Simulation summary

## Zn$_{3}$Pd$_{4}$Mg$_{2}$ in C2/m
DFT-r2SCAN results
Zn–Zn nearest-neighbor distance: 2.54 angstrom
shortest Pd–Zn distance: 2.62 angstrom
shortest Mg–Pd distance: 2.65 angstrom

## Cu$_{2}$CaS$_{2}$ in I4$_{1}$/amd
DFT-r2SCAN results
shortest Cu–S distance: 2.15 angstrom
shortest Ca–S distance: 2.82 angstrom

## Ga$_{16}$Sr$_{8}$S$_{31}$ in P1
DFT-r2SCAN results
shortest Ga–S distance: 2.24 angstrom
shortest Sr–S distance: 3.03 angstrom

## CoMn$_{2}$V in P4/mmm
DFT-r2SCAN results
shortest Mn–Co distance: 2.50 angstrom
shortest V–Mn distance: 2.57 angstrom

## Sc6Pt5Ag in Immm
DFT-r2SCAN results
shortest Sc–Pt distance: 2.79 angstrom
shortest Sc–Ag distance: 2.89 angstrom

## C24H30F8N2O6 in P-1
r²SCAN+rVV10 results
shortest H–N distance: 1.01 angstrom
shortest C–H distance: 1.08 angstrom
shortest C–F distance: 1.35 angstrom
shortest C–N distance: 1.35 angstrom
shortest C–O distance: 1.42 angstrom

## Al$_{2}$MnTi$_{6}$ in P$\bar{6}$2m
DFT-r2SCAN results
shortest Ti–Mn distance: 2.49 angstrom
shortest Ti–Al distance: 2.80 angstrom

## InCa$_{4}$Si$_{3}$ in Pmm2
DFT-r2SCAN results
Si–Si nearest-neighbor distance: 2.50 angstrom
shortest In–Si distance: 2.66 angstrom
shortest Ca–Si distance: 3.08 angstrom
shortest Ca–In distance: 3.17 angstrom

## K$_{3}$HCl$_{2}$ in Immm
r²SCAN+rVV10 results
shortest K–H distance: 2.90 angstrom
shortest K–Cl distance: 3.06 angstrom

## NbCuFr$_{2}$S$_{4}$ in Fddd
r²SCAN+rVV10 results
shortest Nb–S distance: 2.29 angstrom
shortest Cu–S distance: 2.32 angstrom
shortest Fr–S distance: 3.63 angstrom

## Ga$_{2}$LiCsH$_{8}$ in R$\bar{3}$
DFT-r2SCAN results
shortest Ga–H distance: 1.58 angstrom
shortest Li–H distance: 2.03 angstrom
shortest Cs–H distance: 3.06 angstrom

## Mn$_{5}$TiP$_{6}$O$_{24}$ in P1
r²SCAN+U results
shortest P–O distance: 1.49 angstrom
shortest Mn–O distance: 1.86 angstrom
shortest Ti–O distance: 1.86 angstrom